{"formula": "Cr/1T-ZrS2 monolayer with one upper-face S monovacancy (one Cr atom, no substrate)", "case": "at the site where it settles coming from above", "xc": "r2SCAN+rVV10", "Bader charge on the Cr atom [e]": 0.92, "site-projected moment of Cr (Hirshfeld scheme) [Bohr magnetons]": 3.64, "total magnetic moment [Bohr magnetons]": 2, "shortest Cr–S distance d_min [Å]": 2.30, "shortest Cr–Zr distance d_min [Å]": 2.97}